{"compound": "KNbF₆ (potassium hexafluoroniobate(V))", "space_group": "#225", "method": "r²SCAN", "net magnetic moment [μB/atom]": 0.00}
{"compound": "Pd₇Pt₂Pb", "space_group": "#65", "method": "GGA-PBE", "net magnetic moment [μB/atom]": 0.00}